CoNiCu(11-20) (P3m1, #156), slab thickness = 6.2 Å by DFT-PBEsol → electron work function 4.55 eV
ZrSb, thin film exposing the (001) face, about 8 Å thick, with arsenic in place of the outermost antimony by DFT-PBE → electron work function 3.65 eV
C, 2D slab by DFT (LDA) (remark: doubtful) → electron work function 4.53 eV
PtCu3(010) (C2/m, #12), slab thickness = 5.4 Å by r²SCAN+rVV10 → electron work function 4.57 eV
LiMg2(0001) (P63/mmc, #194), slab thickness = 7.6 Å by DFT-PBE → electron work function 3.81 eV
ordered Ga0.2Al0.8, thin film exposing the (001) face, ~12 Å slab cut parallel to {311} of the cubic parent structure, with Tl occupying the outermost Al sites by MS2 → electron work function 3.72 eV
AlCu (Pmmn), (001) surface, 20.7 Å film by PBE+D4 → electron work function 4.18 eV
alpha-NiS(11-20) (P63/mmc, #194), slab thickness = 3.4 Å by DFT (LDA) → electron work function 5.01 eV
ordered TaAs0.5P0.5(010) (Imm2, #44), slab thickness = 6.8 Å by DFT-PBE → electron work function 4.75 eV
ordered Sb2S1.5Te1.5, Pb_Sb (site 2 of 2) in a sheet, on 1 of 8 sublattice sites by SCAN (remark: doubtful) → electron work function 5.63 eV
NiCuZn2(110) (Pmmm, #47), slab thickness = 6.3 Å by DFT-r2SCAN → electron work function 4.83 eV
tetragonal WB(110), slab thickness = 5.5 Å by vdW-DF → electron work function 4.73 eV
CoZnAsBr(11-20) (R3m, #160), slab thickness = 3.5 Å by RPBE → electron work function 4.45 eV
monteponite (CdO), (001) slab, slab thickness = 7.1 Å by AM05 (remark: doubtful) → electron work function 4.82 eV
Ti, thin film exposing the (10-10) face, about 10 Å thick, with niobium in place of the outermost titanium by DFT-PBE → electron work function 4.67 eV
rock-salt ScBi(110), slab thickness = 12.6 Å by DFT-PBEsol → electron work function 4.07 eV